Calculated properties

AgCl3Na2 (space group Immm), +2% (001) biaxial strain by r2SCAN → calculated band-gap energy 3.10 eV
NPdV2 (space group P63/mmc) by r2SCAN → calculated band-gap energy 0.00 eV
BeS2Zn (space group Pmc21) by r2SCAN → calculated band-gap energy 3.72 eV
B2AsSb (space group R3m), on the lattice of B2PSb by HSE06 → calculated band-gap energy 1.09 eV
As4Ca3Ga2 (space group C2/c) by rev-vdW-DF2 → calculated band-gap energy 0.42 eV
CN3Nb3V (space group P3m1) by vdW-DF2 → calculated band-gap energy 0.00 eV
Cd4SSeTe2 (space group R3m) by LDA (remark: doubtful: the gap is so narrow that the bands may be crossed or inverted) → calculated band-gap energy 0.06 eV
LaBiGa2O6 (space group R3) by HSE06 → calculated band-gap energy 4.44 eV
CuPt2Ta (space group Pmmm) by HISS+SOC → calculated band-gap energy 0.00 eV
Ga3La2Sc (space group P4/mmm) by HSE06 → calculated band-gap energy 0.00 eV
CaMg2Se3 (space group Immm) by HSE06 → calculated band-gap energy 3.20 eV
ordered Sr0.5Ca0.5Te (space group P4/mmm) by HSE06 → calculated band-gap energy 2.42 eV
AgCuNi2O4 (space group P-6m2) by HSE03 → calculated band-gap energy 0.00 eV
PtGaAgZn (space group P4mm) by HSE06 → calculated band-gap energy 0.00 eV
Heusler Cu2InSc by r²SCAN+D3(BJ)-ATM+SOC → calculated band-gap energy 0.00 eV
Mg2O3Sr (space group Immm), constrained to the BaMg2O3 lattice by PBEsol → calculated band-gap energy 2.89 eV
Hf2Ti2Se5S3 (space group P1) by HSE06 → calculated band-gap energy 0.67 eV
As2Mg3NaPZn (space group Pmm2) by LDA → calculated band-gap energy 0.52 eV
Cd5HgSe4Te2 (space group P3m1) by r2SCAN (remark: doubtful: the gap is so narrow that the bands may be crossed or inverted) → calculated band-gap energy 0.14 eV
Al4In2N3P3 (space group Cm) by WC → calculated band-gap energy 0.16 eV
CaCu2S4Si (space group I-42m) by r²SCAN+D3(BJ) → calculated band-gap energy 2.04 eV
CdZn3Se3Te (space group R3m), on the lattice of MgZn3Se3Te by evGW0@r²SCAN → calculated band-gap energy 1.91 eV
Ru2PtAl3 (space group Cmmm), at 4.5 GPa by HSE06 → calculated band-gap energy 0.00 eV
Cl3CuF3LiSr (space group P1) by HISS (remark: not the ground state; doubtful: this method may have relaxed the cell to another structure than the given one) → calculated band-gap energy 1.94 eV